First-principles data

Q: What does r²SCAN+rVV10 give for a free-standing (100) film of 6 cation layers cut from polar orthorhombic (Pca21) Hf0.5Zr0.5O2 (polar axis c, Hf and Zr in alternate planes, with 2 H2O taken up on each face per 26 Å² cell) (remark: not checked against measurements)?
A: The surface stress component parallel to the 5.04 Å lattice vector (positive = tensile) is 0.49 N/m, the transverse surface stress (90° to the 5.04 Å cell axis, tensile > 0) is -1.20 N/m and the magnitude of the surface shear stress along the 5.04 Å cell edge is 1.28 N/m.